formula & symmetry & system & method & remark & defect formation energy [eV] \\
\hline
UVC2 & Pnma & neutral vacant uranium site, 32-atom supercell, referenced to the pure elements & PET-OMat-S (machine-learned potential) & - & 5.65 \\
YRuSi & P4/nmm & neutral ruthenium self-interstitial, 24-atom supercell, referenced to the pure elements & SCAN+rVV10 & doubtful: it includes the strain energy of another functional's geometry & 1.38 \\
CsMnBiCl6 & P312 & neutral bismuth self-interstitial, 27-atom supercell, referenced to the pure elements & r²SCAN & doubtful: it includes the strain energy of another functional's geometry & 1.76 \\
Sr2MgPoO6 & C2/m & neutral vacant oxygen site (3-fold site), 30-atom supercell, referenced to the pure elements & WC & doubtful: it includes the strain energy of another functional's geometry & 1.40 \\
ThP2S6 & P42/m & neutral P vacancy, 36-atom cell, from the pure elements & MACE-MPA-0 (machine-learned potential) & - & 2.85 \\
Mg2GaBiO6 & R3 & neutral vacant gallium site, 40-atom supercell, referenced to the pure elements & PBEsol & - & 9.81 \\
TiWB2 & Amm2 & neutral W-on-Ti antisite, 28-atom cell, from the pure elements & PBEsol & - & 1.33 \\
VPt2Pd6 & Fmmm & neutral vacant platinum site, 27-atom supercell, referenced to the pure elements & PET-OMat-S (machine-learned potential) & - & 1.37 \\